DFT results

Task: estimate the a calculation of effective masses (r2SCAN on HSE06's structure, without spin-orbit coupling) result for rhombohedral BaSrO2 in No. 166.
Answer: mean hole mass in r2SCAN 1.94 mₑ, density-of-states mass of the electrons 1.22 mₑ, electron mass in the lightest direction 0.51 mₑ, electron mass in the heaviest direction 0.56 mₑ, electrons' distance to the next band at their edge 3.40 eV and density-of-states mass of the holes 6.76 mₑ